When BaRhPd₂Ga₄ [R-3m] is calculated with MACE-MPA-0 (machine-learned potential), the arithmetic mean of the Voigt and Reuss shear moduli is 28.27 GPa, the Young's modulus E in the Hill approximation is 74.00 GPa, the second-order elastic constant C11 is 125.1 GPa, the second-order elastic constant C12 is 61.76 GPa, the second-order elastic constant C13 is 40.53 GPa and the second-order elastic constant C33 is 74.29 GPa.
When a neutral Co vacancy in MgZrCo₄ [F-43m] (supercell size: 24 atoms) is calculated with vdW-DF2, the density of states within about 0.4 eV of the Fermi energy is 1.188 states/eV per atom, the spin polarization ratio near the Fermi energy is -38.42 % and the max. atomic spin moment ms is 0.941 Bohr magnetons.
When a (010)-oriented surface of CaLaCuTe₃ [P2₁/m] (d_slab = 6.4 Å) is calculated with HSE06, the surface energy per unit area is 0.65 J/m².
When Au8Ag3In2 [Cmmm] is calculated with PBEsol, the lattice parameter along the a axis is 7.705 Å, the lattice parameter b is 16.79 Å, the c-axis length is 3.916 Å, the crystal density is 13.96 g/cm³, the mean NN distance is 2.768 Å and the min. internuclear distance is 2.725 Å.
When BaAuIn3 [I4mm] is calculated with r2SCAN, the lattice parameter along the a axis is 4.802 Å, the c-axis length is 12.09 Å, the crystal density is 8.087 g/cm³, the mean NN distance is 2.955 Å and the min. internuclear distance is 2.742 Å.
We ran r2SCAN on Bi replacing In (site 1 of 2) in In₃Te₄ [R-3m] (1 out of 12) (remark: doubtful: it includes the strain energy of another functional's geometry) and found that its energy of substitution is 0.69 eV.
We ran MEAM (force field) on Fe2Al [P-3m1] and found that its arithmetic mean of the Voigt and Reuss shear moduli is 58.61 GPa, its Young's modulus E in the Hill approximation is 153.7 GPa, its second-order elastic constant C11 is 232.4 GPa, its second-order elastic constant C12 is 74.74 GPa, its second-order elastic constant C13 is 76.38 GPa and its second-order elastic constant C33 is 308.4 GPa.
We ran evGW0@r²SCAN on a (110)-oriented surface of rock salt lithium iodide (d_slab = 6.3 Å) and found that its computed smallest valence-to-conduction band gap at the same k-point is 6.205 eV. Measurements on bulk LiI (Fm-3m) find a band gap of 5.9 eV.
We ran WC on neutral interstitial Rh in La₂Rh₄AuAs₃ [P-4m2] (supercell size: 30 atoms) (remark: doubtful: the average over energy may be far from the value at the Fermi level itself, and can even change the other way) and found that its density of states within about 0.4 eV of the Fermi energy is 0.571 states/eV per atom.
We ran vdW-DF2 on a neutral F vacancy in YGaF6 [Fm-3m] (32-atom cell) and found that its net spin magnetic moment per cell is 1 Bohr magnetons and its max. atomic spin moment ms is 0.524 Bohr magnetons.
When TiNb₃Mo₄ [Pmmm] is calculated with PBEsol, the density of states within about 0.4 eV of the Fermi energy is 0.922 states/eV per atom.
We ran rev-vdW-DF2 on GaGeS3 [P-31m] and found that its volume is 20.8 Å3/atom.
We ran HSE06 on Mn replacing Mo in TaMo₂ [I4/mmm] (1 out of 18) (remark: doubtful) and found that its energy of substitution is 2.21 eV.
We ran r²SCAN+SOC on a (010)-oriented surface of IrCuB [Fdd2] (d_slab = 9.9 Å) and found that its density of states within about 0.2 eV of the Fermi energy is 0.287 states/eV per atom.
We ran LDA on a neutral Ag antisite on the Au site (next to 6 Ag and 7 Au) in PtAu₈Ag₆ [R-3] (supercell size: 30 atoms) and found that its density of states within about 0.4 eV of the Fermi energy is 0.275 states/eV per atom.
We ran rVV10 on a (110)-oriented surface of half-Heusler ZrNiGe [F-43m] (d_slab = 6.2 Å) (remark: doubtful: it includes the strain energy of another functional's geometry) and found that its surface energy per unit area is 2.18 J/m².